Simulation summary

1. Sc_Al–O_N pair at the 180° (112̄0) domain wall in wurtzite AlN, armchair wall between inversion domains, defect charge +1, coordinates (0.333, 0.667, 0) and (-0.333, 0.333, 0) referred to the nonpolar parent cell, one complex in 107 Å² of wall, propagation under a planar-wall constraint: PBEsol on r2SCAN+rVV10 geometries (remark: not checked against measurements) DW migration barrier, defect-free, same wall area 1.873 eV